First-principles data

Crystal; Case; Functional; Remark; Infrared intensity (per cell, field normal to the surface) [km/mol]
adsorbate-free Si(001)-(2x1); "band of the Ge-N stretch of NH2 bonded to Ge (mixed with the wag of NH2 bonded to Ge; one mode per cell) at the reacting site after the step NH3(g) → NH2* + H* (at neighbouring atoms of two dimers in one row (bare Ge and bare Ge)), in-plane cell area of 2.4 nm²"; DFT (PBEsol); "not checked against measurements; the product may have lower forms"; 48